DFT results

compound; case; theory; remark; result
amorphous Si3N4, surface groups: 4.3 NH2/nm² + 4.3 NH/nm²; "bis(ethylcyclopentadienyl)ruthenium adsorbed on a full inhibitor layer of pinacolborane (bound by HBpin + H* → BC6H12O2* + H2; 1.7 per nm²), 1.16 nm² cell, gas at 10 Pa"; transition-state theory on optB88-vdW//r2SCAN+rVV10; "not checked against measurements; one patch of a glass that a learned potential made; the slab has a lower form; with estimated vibrations"; log10 of the equilibrium fractional coverage by the intact molecule at 250 °C, ignoring reactions -5.7
Cu2O(100) with 5.6 bridging OH per nm² (a model of copper's native oxide), carrying the product of O-H* + MoO2Br2 → O-MoO2Br* + HBr; reaction MoO2Br* + H2 → MoHO2* + HBr, 1.43 nm² cell; r2SCAN+rVV10; -; "H–Br separation at the saddle point for the bond that forms 1.73 angstrom; Mo–H separation at the saddle point for the bond that forms 1.84 angstrom; interatomic H–H distance at the TS for a bond that breaks 1.00 angstrom; Mo–Br separation at the saddle point for the bond that breaks 3.08 angstrom; lower limit on the imaginary-mode wavenumber at the TS 263 cm⁻¹; ZPE contribution to the energy of the transition state measured from the separated reactants 0.06 eV"
dried amorphous SiO2, with strained, exposed Si and 1.4 free OH per nm²; reaction O-H* + Hf(MeCp)2Me(OMe) → O-Hf(MeCp)2(OMe)* + CH4 (Hf(MeCp)2Me(OMe) = methoxo(methyl)bis(methylcyclopentadienyl)hafnium), 1.45 nm² cell; r2SCAN+rVV10; "this method missed its lab check on barriers; one patch of a glass that a learned potential made; the slab has a lower form"; "Ea from the adsorbed state 1.78 eV; energy of the transition state with respect to the separated reactants -0.39 eV"
distorted cubic TaN(100), bare; "reaction HfCl4 → HfCl3* + Cl* at a full inhibitor layer of bis(dimethylamino)dimethylsilane (bound by SiMe2(NMe2)2 → SiC4H12N* + C2H6N*; 1.3 per nm²), 1.54 nm² cell"; rev-vdW-DF2//r2SCAN+rVV10; "not checked against measurements; its electronic state is in doubt; the ideal slab's distortion is peculiar to this cell"; "Ea from the adsorbed state 0.78 eV; ΔE, separated reactants → adsorbed products -0.86 eV"
amorphous HfO2 with 6.7 OH per nm²; "ZrCl4 adsorbed on a full inhibitor layer of aniline (bound by aniline + OH* → C6H6N* + H2O; 4.2 per nm²), 1.19 nm² cell"; optB88-vdW//r2SCAN+rVV10; "not checked against measurements; one patch of a glass that a learned potential made"; non-dissociative adsorption energy (negative if bound) -0.69 eV
clean tungsten (110) surface; "bis(acetylacetonato)dioxomolybdenum adsorbed on a full inhibitor layer of acetic acid (bound by AcOH → C2H3O2* + ½ H2; 7.4 per nm²), 1.48 nm² cell, gas at 10 Pa"; transition-state theory on r2SCAN+rVV10; "not checked against measurements; with estimated vibrations"; log10 of the equilibrium fractional coverage by the intact molecule at 250 °C, ignoring reactions -7.7
OH-terminated a-MoO3 (4.1 OH/nm²) as a model for molybdenum native oxide; "reaction O-H* + HfCl4 → O-HfCl3* + HCl at a full inhibitor layer of bis(dimethylamino)dimethylsilane (bound by SiMe2(NMe2)2 + H* → SiC4H12N* + C2H7N; 2.0 per nm²), 1.46 nm² cell, gas at 10 Pa"; transition-state theory on r2SCAN+rVV10; "not checked against measurements; from a constrained structure, not a true saddle; one patch of a glass that a learned potential made; the products lie above the transition state; the separated products may be too high; the top may be a constrained point on the way into the layer; with estimated vibrations"; "log10(r_net / s⁻¹) per site at 150 °C, competing reactions neglected 3.2; log10(r_net / s⁻¹) per site at 250 °C, competing reactions neglected 3.3; log10(r_net / s⁻¹) per site at 350 °C, competing reactions neglected 3.2"
clean copper (111) surface; "reaction [C3H4F3S]* + HfCl4 → Cl* + [C3H4F3S]HfCl3 at a full inhibitor layer of CF3C2H4SH (bound by CF3C2H4SH → C3H4SF3* + ½ H2; 6.1 per nm²), 1.48 nm² cell, gas at 10 Pa"; transition-state theory on optB88-vdW//r2SCAN+rVV10; "not checked against measurements; a higher saddle may lie on the way; a surface atom is drawn up, over an unknown barrier; an inhibitor lifts off the surface, over an unknown barrier; from a constrained structure, not a true saddle; the products lie above the transition state; the separated products may be too high; with estimated vibrations"; "log10(r_net / s⁻¹) per site at 150 °C, competing reactions neglected -21.8; log10(r_net / s⁻¹) per site at 250 °C, competing reactions neglected -16.6; log10(r_net / s⁻¹) per site at 350 °C, competing reactions neglected -13.6"